{"compound": "Al2B2P3As", "space_group": "#156", "system": "+1.5% [0001]/[11-20] shear strain", "method": "HSE", "computed electronic band gap [eV]": 0.67}
{"compound": "SrTi2Pt2", "space_group": "#139", "system": "in the unit cell of SrZr2Pt2", "method": "HSE", "computed electronic band gap [eV]": 0.00}
{"compound": "MgCd2Zn4O7", "space_group": "#8", "system": "biaxially strained by +1% in the (001) plane, cell otherwise fixed", "method": "HSE", "computed electronic band gap [eV]": 2.10}
{"compound": "TaWS4", "space_group": "#187", "method": "HSE06+D3(BJ)", "computed electronic band gap [eV]": 0.00}
{"compound": "Sc3NiCu2", "space_group": "#65", "system": "biaxially strained by -3% in the (001) plane", "method": "AM05", "computed electronic band gap [eV]": 0.00}
{"compound": "Sc2InGaN4", "space_group": "#38", "system": "-3.6% [100] uniaxial strain", "method": "PBE0", "computed electronic band gap [eV]": 3.13}
{"compound": "GeGaSbSe", "space_group": "P3m1", "method": "rev-vdW-DF2", "remark": "doubtful: the gap is so narrow that the bands may be crossed or inverted", "computed electronic band gap [eV]": 0.10}
{"compound": "chalcopyrite CuGaS2", "space_group": "I-42d", "system": "+1.5% biaxial strain in the (001) plane, other dimensions held", "method": "r2SCAN0", "computed electronic band gap [eV]": 2.97, "observed": "unstrained CuGaS2 (chalcopyrite, I-42d): band gap = 2.43 eV (direct)"}
{"compound": "CaCdMgSi2", "space_group": "#119", "method": "TPSS", "computed electronic band gap [eV]": 0.00}
{"compound": "CuZnSn2O6", "space_group": "R3", "method": "HSE", "remark": "doubtful: the cell's symmetry or starting geometry may have kept it from a lower structure", "computed electronic band gap [eV]": 0.00}
{"compound": "In3Ga2AsP4", "space_group": "#160", "method": "HISS", "computed electronic band gap [eV]": 1.26}
{"compound": "TlSbF4", "space_group": "#5", "method": "HSE", "computed electronic band gap [eV]": 5.13}